- diamond(111), with one H on each top C atom, after adsorbing 2.3 O per nm², surface unit cell of 0.88 nm²: r2SCAN+rVV10 (remark: this method missed its lab check on level shifts) shift of the vacuum level from the unmodified surface (against the potential deep in the slab) 0.27 eV
- bond-breaking step RuCl₄* → RuCl₃* + Cl* on chlorine-precovered ruthenium (0001), 5.9 Cl nm⁻², 1.02 nm² surface supercell: harmonic transition-state theory on RPBE//rev-vdW-DF2 (remark: the barrier may be too high, as the path starts above the reactants' lowest state; any barrier to entering the layer is left out; only an estimate, as no saddle converged; may be too fast, as any rise to the separated fragments isn't counted) log10 of the reaction probability per collision from the gas (300 °C, if the layer doesn't block it) -9.3
- rhombohedral lanthanum aluminum oxide, (F_O–Hᵢ) defect complex, charge 0, atom: Al with 1 H at 1.80 Å, 5 O at 1.85 to 1.97 Å and 1 F at 2.41 Å, 1.8 Å from the defect: PBEsol ΔSCF on r2SCAN geometries (remark: such values missed their lab check, which had only other elements) core-level Al 2p binding-energy shift (relative to the perfect crystal) 0.01 eV
- molybdenum hemicarbide (Pbcn), oxygen interstitial migration: RPBE on rescaled r2SCAN geometries (remark: not checked against measurements; the lowest interstitial has a host atom off its site, which may take a high barrier to reach; in the undisturbed crystal it would dissolve less, bind to vacancies more strongly and perhaps move faster; reaching this path from the most stable site may cost more) migration barrier for diffusion along [001] (without zero-point energy) 0.83 eV, migration barrier for diffusion along [001] (with zero-point energy from r2SCAN) 0.78 eV
- SiO₂ on polar 4H-SiC surfaces, C atom (bonded to 1 H at 1.09 Å, 1 C at 1.70 Å and 2 Si at 1.86 to 1.87 Å; 3.8 Å from the defect's centre; 0.1 Å into the amorphous SiO2 from the interface at the Si face (0001) of 4H-SiC) at an O vacancy (charge +2; 2.7 Å into the amorphous SiO2 from the interface at the Si face (0001) of 4H-SiC) in a stack: PBEsol ΔSCF on HSE06 geometries (remark: atoms' shifts narrowly missed their lab check; one small model of the interface; a final state kept from drawing electrons into an empty level) final-state (screening) part of the C 1s shift (relative to the same atom without the defect) 0.05 eV
- a parallel bilayer of GaSe-type AlSe on PtSe2 sliding from AbC AbbA to AbC BccB stacking, sites lettered from the bottom, anions in capitals, strained to a common lattice: HSE06-D3(BJ) on r2SCAN+rVV10 geometries (remark: not checked against measurements) change in the electrostatic potential step (vacuum above minus below) -82.7 mV, switchable 2D polarization (half the magnitude of the change in the vertical dipole per area) 0.366 pC/m
- monoclinic gallia, (Ca_Ga–V_O) defect complex, with the O site 3-coordinated by Ga (⟨d⟩ = 1.91 Å) and the Ga site 6-coordinated by O (⟨d⟩ = 2.00 Å), net spin moment 0 μ_B at q = +1, 1 μ_B at q = 0: HISS (remark: one charge is never the lowest (negative U); one vibration describes it poorly; from an extrapolated curve; such values missed their lab check) Huang Rhys factor (charge 0, from the geometry of charge +1) 95
- gas-phase ligand exchange Sc(Me-amd)3 + BH3 → ScH(Me-amd)2 + BH2N(C(CH3)(NCH3))(CH3), Me-amd: N,N'-dimethylacetamidinate: r2SCAN-D4//ωB97X-D3(BJ) (remark: not checked against measurements; a lower saddle may exist) transition-state enthalpy at 298 K (relative to the separated reactants, singlet path, step 1 of 2) -10.0 kJ/mol
- diffusion of hydrogen in bulk molybdenum: r2SCAN (remark: this method missed its lab check) migration barrier of the interstitial H 0.17 eV
- Pd at the Σ7 twist grain boundary on the (111) plane of fcc Cu, substitutional at the most compressed Cu site, one solute per 1.16 nm²: r2SCAN (remark: this method missed its lab check) segregation energy from a substitutional site in bulk Cu (negative if bound) 0.03 eV
- wurtzite aluminium nitride (P6₃mc), (Si_Al–Zr_Al) defect complex, charge +1, C1 symmetry, atom: the defect's Si, with 4 N as neighbours: r2SCAN on-site force constant (stiffest axis, with all other atoms held) 35.1 eV/Å², on-site force constant (middle axis, with all other atoms held) 31.6 eV/Å², on-site force constant (softest axis, with all other atoms held) 29.1 eV/Å²
- gaseous Ge(NH2)(dmamp)⁺, doublet, cation of: amido(1-dimethylamino-2-methyl-2-propoxo)germanium: ωB97X-D3(BJ) shortest Ge-N distance (center to ligand) 1.813 Å, longest Ge-N distance (center to ligand) 2.057 Å, Ge-O distance 1.760 Å, N-Ge-N angle 109 degrees, smallest N-Ge-O angle 90 degrees, largest N-Ge-O angle 107 degrees
- a-InGaZnO₄ with 6.9 surface OH sites per nm², band of the In-O stretch of O bonded to two Ga and In (mixed with the Ga-O stretch of O bonded to two Ga and In; skeletal bend at Ga bonded to five O; one mode per cell) at the reacting site before the step O-GaMe2* + H2O → O-GaMe(OH)* + CH4 (earlier: GaMe3 binds at O-H and loses Me as CH4), 1.2 nm² supercell: PBEsol (remark: one small patch, and a learned potential made the glass) mean length of the stretching bonds 2.075 Å
- Hf₀.₅Zr₀.₅O₂ in the orthorhombic Pbcn structure with 6.25% Y and 6.25% Ta substitution on the cation sublattice, Hf₁₄Zr₁₄Y₂Ta₂O₆₄ SQS supercell, one configuration, matched to the polar phase's (001) plane at -2% biaxial strain, own lowest-energy orientation: r2SCAN+rVV10 volume per cation site 36.47 Å³, mean in-plane stress (positive if tensile) -2.7 GPa
- ZrCl₄/Al(CH₃)₃/H₂ thermal ALD of ZrAl₃ on Al-terminated D0₂₃ ZrAl₃(110), doses: 10 Pa for 2 s then 100 Pa for 10 s then 100 Pa for 10 s, with 5 s purges: a mean-field microkinetic model on RPBE//rev-vdW-DF2 (worse than guessing on published processes) (remark: this model missed its lab check; saturation is unsure, as dense layers rebuild the surface; no growth of ZrAl3, with solid ZrC favoured; that may be false, as this functional puts deposition too far uphill; not yet steady) net Al growth per cycle (200 °C) 0.023 atoms/nm², net Zr growth per cycle (200 °C) 0.028 atoms/nm²
- surface obtained by adding 5.1 HBr units per nm² to clean Si(100) with p(2×2) dimer buckling, recoil ejection of SiHBr from the surface, 1.18 nm² cell, 0 K, initial velocity along the outward normal given to the whole SiHBr unit, which is anchored by 2 Si-Si bonds and whose Si sits 2.12 Å below the top atom: r2SCAN molecular dynamics (remark: not checked against measurements) outward kinetic energy left to the SiHBr once it has escaped (estimated after a recoil of 10.37 eV) 1.88 eV, outward kinetic energy left to the SiHBr once it has escaped (estimated after a recoil of 10.95 eV) 2.97 eV, outward kinetic energy left to the SiHBr once it has escaped (estimated after a recoil of 12.22 eV) 4.85 eV, outward kinetic energy left to the SiHBr once it has escaped (estimated after a recoil of 15.21 eV) 8.76 eV
- bare rutile GeO2(110), ordered monolayer of the thiol C4H10S (R-SH → RS* + H*, R = butyl, H* on a surface anion), 3.74 molecules per nm², 2 per cell: r2SCAN+rVV10 on rev-vdW-DF2 geometries (remark: not checked against measurements; sensitive to the slab's thickness) reaction energy per molecule (from the uncoated surface and the gas, negative if favourable) -1.63 eV
- aqueous conversion of [Cr(C2H5O7P2)(OH)(H2O)3]⁻ (octahedral, quartet, ligand bound by 2 phosphoryl O, protonated at alcohol O and phosphoryl O) to [Cr(C2H4O7P2)(H2O)3]⁻ (octahedral, quartet, ligand bound by 1 alcohol O and 2 phosphoryl O, protonated at phosphoryl O), balanced by liquid water; ligand, in any protonation state: 1-hydroxyethane-1,1-diphosphonate: ωB97M-V/SMD//B3LYP-D4 with no outer waters (remark: not checked against measurements) standard Gibbs energy change at 25 °C 3.8 kJ/mol
- amorphous In-Zn oxide (In:Zn = 1:2), O atom (bonded to 4 Zn at 1.95 to 2.01 Å), defect-free, quenched sample 7: r2SCAN (remark: such values missed their lab check; a learned potential made the glass) quadrupole coupling C_Q of ¹⁷O 2.69 MHz, field-gradient asymmetry η 0.72
- single Sn adatom at a square-microfacet (A-type) step on the Hf(0001) surface: PBEsol energy at the step's foot relative to the terrace -0.715 eV
- vacant O site near the interface of SiO₂ on both polar faces of GaN, 1.2 Å into the amorphous SiO2 from interface 1, the Ga face, (0001), of GaN against SiO2, total charge +2, reaction: H in the O vacancy + H on a nearby anion → the vacancy + H2: r2SCAN + harmonic transition-state theory (remark: one path at one site in one model; an end point may not be fully relaxed; only H's modes are counted, with one too many at the saddle; no tunnelling; not checked against measurements) kinetic isotope effect on the forward rate, hydrogen over deuterium (at 125 °C) 1.6, kinetic isotope effect on the forward rate, hydrogen over deuterium (at 400 °C) 1.2, kinetic isotope effect on the reverse rate, hydrogen over deuterium (at 125 °C) 0.8, kinetic isotope effect on the reverse rate, hydrogen over deuterium (at 400 °C) 1.0
- cobalt monoaluminide (Pm3̄m), under (123)[1̄1̄1] shear, all other stress components relaxed: PBEsol (remark: not checked against measurements) engineering shear strain at the peak stress 35 %
- 1L CdCl₂ on 1L HfSe₂ with parallel alignment and AbC-AbC stacking order, site letters run upward, cations lowercase and anions uppercase, layers constrained to equal in-plane lattice constants: optB86b-vdW (remark: not checked against measurements) valence band maximum relative to the vacuum above -5.639 eV, conduction band minimum relative to the vacuum above -5.055 eV
- cubic indium(III) phosphide (F4̄3m), (O_P–Hᵢ) defect complex, charge +2, Cs symmetry, local vibrational mode: the 2nd highest of 5, a bend or wag of H across its bond to O: r2SCAN (remark: the structure may be metastable in r2SCAN) harmonic wavenumber 921 cm-1, harmonic wavenumber (64-site cell, one k-point) 934 cm-1, harmonic wavenumber (D in place of the defect's H) 664 cm-1, harmonic wavenumber (¹⁸O in place of ¹⁶O at the defect's O) 920 cm-1